Relaxed structures from a DFT study of these cases:
- the reaction Hf* + F* + CH3SH(g) → Hf(SCH3)* + HF(g) at a top Hf atom (originally bonded to 6 F; already out on the surface, 6.3 Å from its lattice site) on fluorinated monoclinic HfO2(-111), with 18.3 F per nm²
- the reaction Hf(SCH3)* + 3 F* → Hf vacancy + HfF3(SCH3)(g) at a top Hf atom (originally bonded to 6 F; already out on the surface, 6.3 Å from its lattice site) on fluorinated monoclinic HfO2(-111), with 18.3 F per nm²
- the reaction Hf* + 4 F* → Hf vacancy + HfF4(g) at a top Hf atom (originally bonded to 6 F; already out on the surface, 6.3 Å from its lattice site) on fluorinated monoclinic HfO2(-111), with 18.3 F per nm²
- the reaction Hf* + 4 F* + CH3SH(g) → Hf vacancy + HfF3(SCH3)(g) + HF(g) at a top Hf atom (originally bonded to 6 F; already out on the surface, 6.3 Å from its lattice site) on fluorinated monoclinic HfO2(-111), with 18.3 F per nm²
- a top Hf atom (originally bonded to 6 F; already out on the surface, 6.3 Å from its lattice site) carrying 1 SCH3 (the surface has 1 F fewer) on fluorinated monoclinic HfO2(-111), with 18.3 F per nm²

They can include metastable forms and reference structures, such as a clean host or a free molecule. Learned potentials proposed many of the starting structures, and made any amorphous part.

A slab (CF47H3Hf36O48S), relaxed in r2SCAN+rVV10 with the first 48 atoms held:
136
Lattice="11.8704 0 0 -4.9449 11.0328 0 0 0 30" pbc="T T F"
F 9.338 1.95 6.002
F 3.736 5.632 6
F -1.868 9.308 6
F 6.496 1.331 6.55
F 0.893 5.012 6.549
F 7.156 8.689 6.55
F 2.478 2.904 6.79
F 8.741 6.584 6.793
F 3.136 10.257 6.793
F -0.059 2.375 6.91
F 6.208 6.051 6.912
F 0.603 9.726 6.913
F 7.902 3.656 7.112
F 2.297 7.333 7.113
F -3.308 11.009 7.113
F 10.588 0.273 7.436
F 4.982 3.952 7.436
F -0.624 7.63 7.437
O 4.238 0.622 7.831
Hf 9.644 2.478 7.787
O -1.368 4.301 7.831
Hf 4.039 6.155 7.787
O 4.898 7.978 7.832
Hf -1.566 9.832 7.787
Hf 6.326 0.195 8.047
Hf 0.721 3.875 8.045
Hf 6.986 7.552 8.046
Hf 3.796 2.488 8.232
Hf -1.809 6.166 8.234
Hf 4.457 9.844 8.233
F 8.348 0.873 8.5
F 2.743 4.551 8.499
F -2.862 8.229 8.502
Hf 0.484 0.349 8.714
Hf 6.749 4.027 8.713
Hf 1.143 7.705 8.713
F 1.806 2.053 8.871
O 5.873 2.157 8.941
F 8.072 5.729 8.873
O 0.267 5.835 8.941
F 2.467 9.407 8.875
O 6.533 9.512 8.942
O -0.677 2.062 9.205
O 5.588 5.74 9.205
O -0.017 9.419 9.206
O 8.494 3.226 9.455
O 2.889 6.904 9.455
O -2.716 10.583 9.456
O 3.812 2.911 10.166
O -1.797 6.594 10.177
O 4.474 10.264 10.173
O 6.605 0.195 10.478
O 0.994 3.889 10.483
O 7.267 7.563 10.496
O 0.21 0.249 10.821
O 6.476 3.927 10.817
O 0.874 7.606 10.816
Hf 5.509 1.967 11.082
Hf -0.119 5.661 11.106
Hf 6.171 9.328 11.095
O 4.214 0.417 11.263
Hf -0.295 2.32 11.311
O -1.402 4.099 11.26
Hf 5.976 5.991 11.3
O 4.869 7.777 11.271
Hf 0.364 9.662 11.295
O 9.634 1.68 11.545
Hf 8.531 3.47 11.516
O 4.021 5.36 11.536
Hf 2.929 7.15 11.501
O -1.585 9.044 11.527
Hf -2.681 10.831 11.516
Hf 8.347 0.122 11.714
Hf 2.739 3.797 11.696
Hf -2.852 7.481 11.742
O 1.751 1.859 11.982
O 8.026 5.528 11.986
O 2.422 9.197 11.996
O 7.243 1.891 12.332
O 1.633 5.586 12.35
O -3.963 9.262 12.361
O 4.432 2.848 12.62
O 5.088 10.212 12.64
O -1.155 6.549 12.663
O 5.999 6.241 13.349
O -0.242 2.628 13.363
O 0.383 9.867 13.351
O 2.655 0.09 13.589
O 8.895 3.714 13.602
O 3.272 7.362 13.612
O 2.393 3.618 13.842
F 0.145 0.088 13.931
F 6.422 3.726 13.913
O -3.256 7.284 13.881
O 3.015 10.961 13.854
Hf 1.476 1.774 14.093
Hf 7.739 5.422 14.078
F 0.812 7.368 14.149
Hf 2.13 9.105 14.092
F 5.497 1.204 14.302
F 6.142 8.573 14.319
F -0.088 4.998 14.478
Hf 4.455 3.267 14.558
Hf 2.015 5.582 14.63
Hf 5.082 10.659 14.573
Hf 7.538 1.908 14.71
Hf -1.221 6.989 14.657
Hf -3.716 9.281 14.751
O 9.611 1.504 14.902
O 4.061 5.147 14.929
O -1.654 8.892 14.923
Hf -0.767 10.681 15.034
Hf -1.427 3.35 15.105
Hf 4.862 6.993 15.06
F 3.25 1.839 15.385
F -2.389 5.448 15.382
F 3.907 9.164 15.363
F 0.352 2.195 15.705
F 6.605 5.819 15.697
F 1.005 9.555 15.695
F 8.264 3.413 15.876
F 2.728 7.034 15.908
F -2.965 10.812 15.867
F 5.767 2.859 16.002
F 6.406 10.233 16.009
F 7.391 0.786 16.23
F 1.761 4.569 16.211
F -0.286 6.811 16.326
F 8.02 8.137 16.255
F 4.427 0.119 16.843
F 5.178 7.507 16.845
S -1.071 3.62 17.48
H 8.546 4.464 17.897
H -2.078 5.738 18.038
C 9.55 4.696 18.244
H 9.605 4.528 19.317

A slab (CF47H3Hf36O48S), relaxed in r2SCAN+rVV10 with the first 48 atoms held:
136
Lattice="11.8704 0 0 -4.9449 11.0328 0 0 0 30" pbc="T T F"
F 9.338 1.95 6.002
F 3.736 5.632 6
F -1.868 9.308 6
F 6.496 1.331 6.55
F 0.893 5.012 6.549
F 7.156 8.689 6.55
F 2.478 2.904 6.79
F 8.741 6.584 6.793
F 3.136 10.257 6.793
F -0.059 2.375 6.91
F 6.208 6.051 6.912
F 0.603 9.726 6.913
F 7.902 3.656 7.112
F 2.297 7.333 7.113
F -3.308 11.009 7.113
F 10.588 0.273 7.436
F 4.982 3.952 7.436
F -0.624 7.63 7.437
O 4.238 0.622 7.831
Hf 9.644 2.478 7.787
O -1.368 4.301 7.831
Hf 4.039 6.155 7.787
O 4.898 7.978 7.832
Hf -1.566 9.832 7.787
Hf 6.326 0.195 8.047
Hf 0.721 3.875 8.045
Hf 6.986 7.552 8.046
Hf 3.796 2.488 8.232
Hf -1.809 6.166 8.234
Hf 4.457 9.844 8.233
F 8.348 0.873 8.5
F 2.743 4.551 8.499
F -2.862 8.229 8.502
Hf 0.484 0.349 8.714
Hf 6.749 4.027 8.713
Hf 1.143 7.705 8.713
F 1.806 2.053 8.871
O 5.873 2.157 8.941
F 8.072 5.729 8.873
O 0.267 5.835 8.941
F 2.467 9.407 8.875
O 6.533 9.512 8.942
O -0.677 2.062 9.205
O 5.588 5.74 9.205
O -0.017 9.419 9.206
O 8.494 3.226 9.455
O 2.889 6.904 9.455
O -2.716 10.583 9.456
O 3.811 2.915 10.169
O -1.795 6.592 10.172
O 4.472 10.266 10.173
O 6.601 0.203 10.48
O 0.995 3.879 10.478
O 7.264 7.558 10.481
O 0.212 0.249 10.819
O 6.477 3.928 10.817
O 0.871 7.607 10.814
Hf 5.5 1.973 11.089
Hf -0.1 5.649 11.086
Hf 6.166 9.328 11.092
O 4.209 0.418 11.268
Hf -0.296 2.312 11.305
O -1.395 4.098 11.264
Hf 5.974 5.989 11.298
O 4.872 7.775 11.269
Hf 0.367 9.666 11.298
O 9.627 1.683 11.531
Hf 8.532 3.472 11.513
O 4.028 5.363 11.538
Hf 2.925 7.149 11.511
O -1.579 9.037 11.539
Hf -2.68 10.824 11.515
Hf 8.344 0.126 11.714
Hf 2.738 3.81 11.712
Hf -2.867 7.481 11.72
O 1.762 1.853 11.985
O 8.027 5.53 11.988
O 2.42 9.205 11.988
O 7.241 1.9 12.339
O 1.639 5.584 12.329
O -3.965 9.253 12.342
O 4.424 2.859 12.635
O -1.17 6.536 12.637
O 5.094 10.219 12.642
O -0.269 2.552 13.356
O 6.01 6.236 13.353
O 0.398 9.911 13.353
O 2.643 0.048 13.608
O 8.908 3.721 13.599
O 3.309 7.403 13.604
O 2.364 3.628 13.855
F 6.417 3.733 13.927
O -3.231 7.285 13.871
F 0.829 7.408 13.94
O 3.023 10.971 13.851
F 0.17 0.055 13.951
Hf 1.48 1.769 14.076
Hf 7.753 5.425 14.089
Hf 2.151 9.114 14.089
F 5.489 1.224 14.315
F -0.092 4.896 14.34
F 6.165 8.575 14.323
Hf 4.432 3.29 14.575
Hf -1.156 6.966 14.57
Hf 5.103 10.659 14.578
Hf 7.522 1.91 14.709
Hf 1.927 5.589 14.75
Hf -3.685 9.259 14.76
O 9.594 1.495 14.931
O 4.013 5.168 14.948
Hf 4.86 6.991 15.032
O -1.597 8.835 14.959
Hf -0.753 10.665 15.035
Hf -1.43 3.327 15.086
F 3.241 1.826 15.373
F -2.325 5.475 15.379
F 3.918 9.187 15.373
F 0.353 2.178 15.694
F 6.612 5.815 15.697
F 1.001 9.492 15.693
F 8.256 3.44 15.859
F 2.703 7.085 15.899
F -2.897 10.738 15.914
F 5.739 2.891 16.02
F 0.15 6.571 16.03
F 6.421 10.232 16.021
F 7.352 0.794 16.229
F 1.808 4.462 16.261
F 8.029 8.117 16.262
F 4.5 0.147 16.823
F 5.159 7.494 16.826
S -1.058 3.631 17.462
H 8.558 4.476 17.88
H -2.075 5.754 18.018
C 9.563 4.709 18.223
H 9.621 4.546 19.297

A slab (CF47H3Hf36O48S), relaxed in r2SCAN+rVV10 with the first 48 atoms held:
136
Lattice="11.8704 0 0 -4.9449 11.0328 0 0 0 30" pbc="T T F"
F 9.338 1.95 6.002
F 3.736 5.632 6
F -1.868 9.308 6
F 6.496 1.331 6.55
F 0.893 5.012 6.549
F 7.156 8.689 6.55
F 2.478 2.904 6.79
F 8.741 6.584 6.793
F 3.136 10.257 6.793
F -0.059 2.375 6.91
F 6.208 6.051 6.912
F 0.603 9.726 6.913
F 7.902 3.656 7.112
F 2.297 7.333 7.113
F -3.308 11.009 7.113
F 10.588 0.273 7.436
F 4.982 3.952 7.436
F -0.624 7.63 7.437
O 4.238 0.622 7.831
Hf 9.644 2.478 7.787
O -1.368 4.301 7.831
Hf 4.039 6.155 7.787
O 4.898 7.978 7.832
Hf -1.566 9.832 7.787
Hf 6.326 0.195 8.047
Hf 0.721 3.875 8.045
Hf 6.986 7.552 8.046
Hf 3.796 2.488 8.232
Hf -1.809 6.166 8.234
Hf 4.457 9.844 8.233
F 8.348 0.873 8.5
F 2.743 4.551 8.499
F -2.862 8.229 8.502
Hf 0.484 0.349 8.714
Hf 6.749 4.027 8.713
Hf 1.143 7.705 8.713
F 1.806 2.053 8.871
O 5.873 2.157 8.941
F 8.072 5.729 8.873
O 0.267 5.835 8.941
F 2.467 9.407 8.875
O 6.533 9.512 8.942
O -0.677 2.062 9.205
O 5.588 5.74 9.205
O -0.017 9.419 9.206
O 8.494 3.226 9.455
O 2.889 6.904 9.455
O -2.716 10.583 9.456
O 3.814 2.916 10.167
O -1.796 6.588 10.171
O 4.469 10.267 10.179
O 6.605 0.208 10.496
O 1 3.872 10.474
O 7.263 7.566 10.489
O 0.216 0.247 10.82
O 6.475 3.929 10.819
O 0.87 7.608 10.814
Hf 5.508 1.973 11.089
Hf -0.093 5.645 11.08
Hf 6.145 9.339 11.114
O 4.206 0.419 11.263
Hf -0.301 2.307 11.292
O -1.387 4.095 11.256
Hf 5.978 5.997 11.315
O 4.866 7.776 11.265
Hf 0.369 9.667 11.3
O 9.623 1.691 11.516
Hf 8.53 3.483 11.518
Hf 2.926 7.15 11.513
O -1.588 9.032 11.537
Hf -2.674 10.819 11.499
O 4.037 5.36 11.558
Hf 8.36 0.131 11.738
Hf 2.741 3.807 11.706
Hf -2.87 7.462 11.711
O 1.766 1.845 11.988
O 8.015 5.534 11.998
O 2.421 9.204 11.985
O 1.642 5.577 12.322
O 7.244 1.914 12.356
O -3.974 9.252 12.366
O 4.409 2.843 12.628
O -1.163 6.524 12.625
O 5.11 10.236 12.67
O -0.28 2.495 13.35
O 0.387 9.922 13.347
O 6.044 6.326 13.369
O 2.61 0.003 13.61
O 8.943 3.766 13.574
O 3.295 7.394 13.607
O 2.354 3.62 13.852
F 6.377 3.779 13.879
O -3.202 7.273 13.871
F 0.832 7.41 13.909
O 2.995 10.977 13.866
Hf 1.474 1.75 14.064
Hf 7.752 5.415 14.135
Hf 2.137 9.116 14.076
F 0.157 0.016 14.176
F 5.468 1.222 14.304
F -0.075 4.88 14.311
F 6.164 8.699 14.485
Hf 4.406 3.3 14.557
Hf -1.131 6.943 14.556
Hf -3.588 9.25 14.634
Hf 7.479 1.952 14.715
Hf 1.946 5.602 14.736
Hf 5.028 10.697 14.669
O 9.522 1.569 14.898
O 4.026 5.185 14.916
O -1.544 8.817 14.942
Hf -1.405 3.328 15.058
Hf 4.865 7.027 15.055
Hf -0.745 10.67 15.063
F 3.232 1.809 15.358
F -2.304 5.493 15.393
F 3.856 9.161 15.372
F 0.372 2.255 15.681
F 6.594 5.863 15.716
F 0.996 9.505 15.693
F 8.108 3.603 15.764
F 2.712 7.065 15.914
F -2.866 10.697 15.916
F 5.716 2.886 15.993
F 0.209 6.541 15.992
F 7.348 0.83 16.234
F 7.969 8.265 16.222
F 1.827 4.46 16.251
F 5.954 10.551 16.341
F 4.522 0.172 16.84
F 5.116 7.487 16.865
S -1.424 3.64 17.461
H 0.882 3.184 18.039
H -0.118 1.706 18.109
C -0.081 2.771 18.325
H -0.25 2.932 19.388

A slab (CF47H3Hf36O48S), relaxed in r2SCAN+rVV10 with the first 48 atoms held:
136
Lattice="11.8704 0 0 -4.9449 11.0328 0 0 0 30" pbc="T T F"
F 9.338 1.95 6.002
F 3.736 5.632 6
F -1.868 9.308 6
F 6.496 1.331 6.55
F 0.893 5.012 6.549
F 7.156 8.689 6.55
F 2.478 2.904 6.79
F 8.741 6.584 6.793
F 3.136 10.257 6.793
F -0.059 2.375 6.91
F 6.208 6.051 6.912
F 0.603 9.726 6.913
F 7.902 3.656 7.112
F 2.297 7.333 7.113
F -3.308 11.009 7.113
F 10.588 0.273 7.436
F 4.982 3.952 7.436
F -0.624 7.63 7.437
O 4.238 0.622 7.831
Hf 9.644 2.478 7.787
O -1.368 4.301 7.831
Hf 4.039 6.155 7.787
O 4.898 7.978 7.832
Hf -1.566 9.832 7.787
Hf 6.326 0.195 8.047
Hf 0.721 3.875 8.045
Hf 6.986 7.552 8.046
Hf 3.796 2.488 8.232
Hf -1.809 6.166 8.234
Hf 4.457 9.844 8.233
F 8.348 0.873 8.5
F 2.743 4.551 8.499
F -2.862 8.229 8.502
Hf 0.484 0.349 8.714
Hf 6.749 4.027 8.713
Hf 1.143 7.705 8.713
F 1.806 2.053 8.871
O 5.873 2.157 8.941
F 8.072 5.729 8.873
O 0.267 5.835 8.941
F 2.467 9.407 8.875
O 6.533 9.512 8.942
O -0.677 2.062 9.205
O 5.588 5.74 9.205
O -0.017 9.419 9.206
O 8.494 3.226 9.455
O 2.889 6.904 9.455
O -2.716 10.583 9.456
O 3.812 2.917 10.167
O -1.797 6.591 10.174
O 4.472 10.264 10.173
O 6.602 0.203 10.481
O 0.996 3.882 10.477
O 7.264 7.557 10.488
O 0.212 0.247 10.819
O 6.476 3.929 10.817
O 0.871 7.608 10.814
Hf 5.501 1.973 11.087
Hf -0.102 5.651 11.086
Hf 6.163 9.328 11.095
O 4.208 0.417 11.26
Hf -0.298 2.312 11.298
O -1.393 4.098 11.262
Hf 5.978 5.988 11.31
O 4.873 7.775 11.274
Hf 0.367 9.665 11.298
O 9.627 1.684 11.529
Hf 8.531 3.477 11.515
O 4.03 5.363 11.545
Hf 2.927 7.152 11.51
O -1.581 9.034 11.541
Hf -2.678 10.82 11.51
Hf 8.345 0.13 11.715
Hf 2.738 3.811 11.707
Hf -2.87 7.474 11.729
O 1.762 1.852 11.979
O 8.027 5.526 12.003
O 2.421 9.206 11.988
O 7.24 1.904 12.338
O 1.64 5.586 12.33
O -3.965 9.251 12.349
O 4.415 2.85 12.629
O -1.17 6.535 12.64
O 5.094 10.225 12.643
O -0.267 2.541 13.353
O 6.021 6.249 13.363
O 0.399 9.919 13.351
O 2.65 0.049 13.6
O 8.927 3.718 13.59
O 3.303 7.399 13.606
O 2.361 3.631 13.848
F 6.403 3.742 13.901
O -3.232 7.28 13.881
F 0.827 7.422 13.922
O 3.02 10.981 13.852
F 0.171 0.054 13.961
Hf 1.492 1.763 14.065
Hf 7.757 5.406 14.122
Hf 2.151 9.122 14.087
F 5.487 1.23 14.314
F -0.084 4.899 14.331
F 6.158 8.598 14.339
Hf 4.423 3.298 14.564
Hf -1.154 6.97 14.572
Hf 5.092 10.674 14.582
Hf 7.513 1.934 14.713
Hf 1.933 5.611 14.726
Hf -3.683 9.259 14.746
O 9.579 1.514 14.945
O 4.008 5.175 14.945
Hf 4.864 6.998 15.039
O -1.599 8.841 14.96
Hf -0.75 10.669 15.033
Hf -1.396 3.317 15.067
F 3.237 1.832 15.372
F -2.31 5.483 15.38
F 3.911 9.194 15.369
F 0.363 2.192 15.683
F 6.595 5.83 15.708
F 1 9.502 15.691
F 8.168 3.537 15.805
F 2.707 7.09 15.9
F -2.912 10.752 15.9
F 5.716 2.898 16.013
F 0.179 6.579 16.009
F 6.378 10.28 16.047
F 7.348 0.82 16.234
F 1.785 4.477 16.244
F 8 8.149 16.262
F 4.487 0.149 16.825
F 5.15 7.512 16.832
S -1.364 3.666 17.469
H 0.959 3.258 18.022
H -0.016 1.77 18.147
C 0.006 2.841 18.333
H -0.149 3.026 19.393

A slab (CF47H3Hf36O48S), relaxed in r2SCAN+rVV10 with the first 48 atoms held:
136
Lattice="11.8704 0 0 -4.9449 11.0328 0 0 0 30" pbc="T T F"
F 9.338 1.95 6.002
F 3.736 5.632 6
F -1.868 9.308 6
F 6.496 1.331 6.55
F 0.893 5.012 6.549
F 7.156 8.689 6.55
F 2.478 2.904 6.79
F 8.741 6.584 6.793
F 3.136 10.257 6.793
F -0.059 2.375 6.91
F 6.208 6.051 6.912
F 0.603 9.726 6.913
F 7.902 3.656 7.112
F 2.297 7.333 7.113
F -3.308 11.009 7.113
F 10.588 0.273 7.436
F 4.982 3.952 7.436
F -0.624 7.63 7.437
O 4.238 0.622 7.831
Hf 9.644 2.478 7.787
O -1.368 4.301 7.831
Hf 4.039 6.155 7.787
O 4.898 7.978 7.832
Hf -1.566 9.832 7.787
Hf 6.326 0.195 8.047
Hf 0.721 3.875 8.045
Hf 6.986 7.552 8.046
Hf 3.796 2.488 8.232
Hf -1.809 6.166 8.234
Hf 4.457 9.844 8.233
F 8.348 0.873 8.5
F 2.743 4.551 8.499
F -2.862 8.229 8.502
Hf 0.484 0.349 8.714
Hf 6.749 4.027 8.713
Hf 1.143 7.705 8.713
F 1.806 2.053 8.871
O 5.873 2.157 8.941
F 8.072 5.729 8.873
O 0.267 5.835 8.941
F 2.467 9.407 8.875
O 6.533 9.512 8.942
O -0.677 2.062 9.205
O 5.588 5.74 9.205
O -0.017 9.419 9.206
O 8.494 3.226 9.455
O 2.889 6.904 9.455
O -2.716 10.583 9.456
O 3.783 2.907 10.197
O -1.783 6.571 10.166
O 4.482 10.301 10.155
O 6.587 0.219 10.467
O 0.999 3.851 10.525
O 7.271 7.556 10.457
O 0.21 0.263 10.8
O 6.479 3.935 10.818
O 0.872 7.607 10.822
Hf 5.46 1.994 11.108
Hf -0.073 5.652 11.115
Hf 6.16 9.321 11.081
O 4.873 7.774 11.188
O 4.197 0.426 11.269
Hf -0.29 2.299 11.253
O -1.381 4.084 11.339
Hf 5.967 5.996 11.282
Hf 0.371 9.68 11.312
Hf 8.532 3.507 11.513
O 4.03 5.353 11.532
Hf 2.931 7.145 11.522
O -1.568 9.045 11.545
Hf -2.679 10.828 11.504
O 9.627 1.705 11.592
Hf 8.346 0.102 11.68
Hf -2.851 7.479 11.686
Hf 2.758 3.795 11.821
O 8.033 5.554 11.973
O 2.401 9.239 11.964
O 1.729 1.814 12.076
O 7.211 1.9 12.315
O 1.671 5.581 12.333
O -3.97 9.261 12.298
O -1.176 6.538 12.616
O 5.095 10.204 12.605
O 4.47 2.871 12.725
O 5.973 6.257 13.335
F -0.263 2.446 13.351
O 0.457 10.03 13.377
O 3.442 7.582 13.512
O 8.568 3.682 13.636
O -2.264 10.97 13.613
O -3.225 7.316 13.811
O 3.069 11.023 13.856
O 2.275 3.556 13.964
F 0.83 7.438 13.955
Hf 7.695 5.493 14.085
Hf 2.178 9.102 14.095
Hf 1.448 1.559 14.18
F -0.099 4.942 14.26
O -4.748 11.007 14.262
Hf 7.733 2.002 14.415
F 6.355 3.75 14.522
F 6.15 8.674 14.525
Hf -1.188 6.815 14.586
Hf -3.538 9.289 14.587
Hf 5.157 10.694 14.564
F 5.65 1.367 14.683
Hf 4.31 3.327 14.753
O 3.887 5.252 14.853
Hf 1.769 5.479 14.908
O 9.658 1.584 14.951
Hf 4.793 7.04 15.034
O -1.463 8.754 14.95
Hf -0.678 10.622 15.107
F 3.223 1.673 15.33
F 9.314 5.58 15.448
F 3.909 9.252 15.404
F 6.591 6.014 15.702
F 2.582 7.194 15.742
F 1.114 9.591 15.741
F 0.465 2.047 15.942
F -2.736 10.654 15.954
F 0.16 6.475 16.069
F 7.935 8.401 16.222
F 1.836 4.405 16.453
F 4.865 3.259 16.581
F 5.748 10.94 16.554
F 4.599 0.156 16.898
Hf 10.46 2.023 16.919
F 4.895 7.389 16.893
S 7.9 1.903 16.955
F -1.214 3.899 16.951
H 5.945 1.725 18.289
C 6.856 2.311 18.378
H 6.629 3.373 18.373
F 10.633 1.63 18.753
H 7.423 2.029 19.261

A slab (CF47H3Hf36O48S), relaxed in r2SCAN+rVV10 with the first 48 atoms held:
136
Lattice="11.8704 0 0 -4.9449 11.0328 0 0 0 30" pbc="T T F"
F 9.338 1.95 6.002
F 3.736 5.632 6
F -1.868 9.308 6
F 6.496 1.331 6.55
F 0.893 5.012 6.549
F 7.156 8.689 6.55
F 2.478 2.904 6.79
F 8.741 6.584 6.793
F 3.136 10.257 6.793
F -0.059 2.375 6.91
F 6.208 6.051 6.912
F 0.603 9.726 6.913
F 7.902 3.656 7.112
F 2.297 7.333 7.113
F -3.308 11.009 7.113
F 10.588 0.273 7.436
F 4.982 3.952 7.436
F -0.624 7.63 7.437
O 4.238 0.622 7.831
Hf 9.644 2.478 7.787
O -1.368 4.301 7.831
Hf 4.039 6.155 7.787
O 4.898 7.978 7.832
Hf -1.566 9.832 7.787
Hf 6.326 0.195 8.047
Hf 0.721 3.875 8.045
Hf 6.986 7.552 8.046
Hf 3.796 2.488 8.232
Hf -1.809 6.166 8.234
Hf 4.457 9.844 8.233
F 8.348 0.873 8.5
F 2.743 4.551 8.499
F -2.862 8.229 8.502
Hf 0.484 0.349 8.714
Hf 6.749 4.027 8.713
Hf 1.143 7.705 8.713
F 1.806 2.053 8.871
O 5.873 2.157 8.941
F 8.072 5.729 8.873
O 0.267 5.835 8.941
F 2.467 9.407 8.875
O 6.533 9.512 8.942
O -0.677 2.062 9.205
O 5.588 5.74 9.205
O -0.017 9.419 9.206
O 8.494 3.226 9.455
O 2.889 6.904 9.455
O -2.716 10.583 9.456
O 3.801 2.899 10.185
O -1.784 6.601 10.165
O 4.473 10.293 10.168
O 6.604 0.184 10.505
O 1.014 3.872 10.506
O 7.254 7.554 10.48
O 0.216 0.274 10.796
O 6.481 3.939 10.818
O 0.886 7.62 10.821
Hf 5.489 1.987 11.125
Hf -0.106 5.654 11.107
Hf 6.137 9.336 11.101
Hf -0.266 2.312 11.241
O 4.856 7.77 11.247
O 4.2 0.42 11.285
O -1.384 4.091 11.256
Hf 5.982 5.99 11.294
Hf 0.388 9.674 11.304
Hf 8.545 3.499 11.518
Hf 2.935 7.147 11.492
Hf -2.676 10.858 11.493
O 9.674 1.694 11.609
O 4.025 5.358 11.554
O -1.568 9.06 11.578
Hf -2.85 7.473 11.706
Hf 8.392 0.107 11.752
Hf 2.797 3.756 11.79
O 8.033 5.549 11.985
O 2.468 9.195 12.037
O 1.751 1.837 12.052
O 7.245 1.897 12.292
O 1.636 5.591 12.33
O -3.967 9.293 12.264
O -1.189 6.521 12.632
O 4.48 2.837 12.702
O 5.105 10.161 12.652
F -0.191 2.714 13.302
O 5.99 6.3 13.333
O 0.497 10.027 13.336
O 8.712 3.679 13.592
O 3.219 7.306 13.647
O -2.334 10.977 13.734
O 8.056 0.024 13.94
O 2.404 3.695 13.93
O -3.243 7.35 13.854
F 0.739 7.525 14.034
Hf 7.681 5.384 14.096
Hf 2.177 9.136 14.121
Hf 1.409 1.76 14.238
O 0.204 0.123 14.265
Hf -3.52 9.365 14.433
Hf 7.7 2.118 14.455
O 6.445 3.795 14.548
F 0.001 5.197 14.486
Hf 2.017 5.676 14.504
F 5.655 1.345 14.648
Hf -1.259 6.89 14.63
F 6.282 8.73 14.568
F 9.771 1.698 14.743
Hf 5.217 10.774 14.691
Hf 4.496 3.392 14.809
O -1.513 8.874 14.874
Hf 4.942 7.084 15.038
Hf -0.63 10.718 14.996
O 4.001 5.316 15.059
F 3.287 1.667 15.227
F 3.99 9.083 15.205
F 9.32 5.532 15.432
F 6.759 6.276 15.711
F 1.179 9.875 15.728
F 0.739 2.359 15.892
F 2.257 7.355 15.913
F 7.698 1.874 16.331
F -3.767 9.475 16.3
F 1.637 5.034 16.371
F -0.306 6.899 16.42
F 4.78 3.085 16.649
F 5.427 10.665 16.562
F -1.067 10.774 16.821
F 4.862 7.38 16.895
Hf 1.301 6.609 17.909
H 2.731 10.392 17.93
H 3.498 8.792 18.123
F 2.988 6.063 18.534
C 2.808 9.508 18.562
S 1.123 8.822 18.802
F 0.041 5.654 18.915
H 3.185 9.802 19.539
